Computed values

compound  space group  observed  functional  remark  energy of formation [eV/atom]
GeSnSr2Zn2  P-6m2, No. 187  -  PBEsol+D3(BJ)  doubtful: it includes the strain energy of another functional's geometry  -0.53
Cu3HgTi4  I4/mmm, No. 139  -  GGA-PBEsol  -  -0.04
AlAsC2W4  P-6m2, No. 187  -  GGA-PBEsol  -  0.06
ZrHfNbN3  P3m1  -  vdW-DF3-opt1  -  -1.77
BSeTiZr  R3m, No. 160  -  GGA-PBEsol  -  -1.00
AsBaLi  P-6m2, No. 187  -  r²SCAN  -  -1.13
AlGaO4Rb2  I-4, No. 82  -  GGA-PBEsol  -  -2.24
Ca4SeTe3  R3m  -  HSE  -  -1.66
MoS6W  P4/n, No. 85  -  r²SCAN  doubtful: it relaxed to a cell whose proportions differ from the given one's by over 8%  -0.46
ScZnNiIn  F-43m  -  HSE  -  -0.41
Cu2Y2Zn  Immm, No. 71  -  LDA  doubtful: it includes the strain energy of another functional's geometry  -0.27
Ag2CdSnS4  I-42m  Ag2CdSnS4 (phase not stated): formation enthalpy = -383.3 kJ/mol (298 K)  LDA  -  -0.41
Br3Cl2Cs2OTa  Fmm2, No. 42  -  MACE-MPA-0 (machine-learned potential)  -  -1.87
FeTi3  Immm, No. 71  -  LDA  -  -0.25
AuPt5  Cmmm, No. 65  -  LDA  doubtful: it includes the strain energy of another functional's geometry  0.05
AlB2-type B2Mn  -  formation enthalpy = -94.14 kJ/mol (298 K)  RPA@PBEsol  doubtful: it includes the strain energy of another functional's geometry  -0.30